Simulation summary

Q: What does DFT-PBEsol give for B6Tb in No. 221?
A: The total magnetic moment per atom is 0.81 μB/atom.